Calculated properties

crystal & system & method & remark & isotropic ²⁹Si hyperfine coupling a [MHz] & axial ²⁹Si hyperfine coupling b (A∥ = a + 2b) [MHz] \\
\hline
diamond cubic elemental silicon & nitrogen-zinc pair (N_Si–Zn_Si), charge 0, spin 1/2, about Cs symmetry, nucleus: Si with 3 Si at 2.33 to 2.36 Å and 1 Zn at 2.39 Å, 3.87 Å from the atom with the most spin & DFT-HSE06 & rough, as it's sensitive to the k-mesh; the isotropic part lacks core polarization & 12.8 & -1.16 \\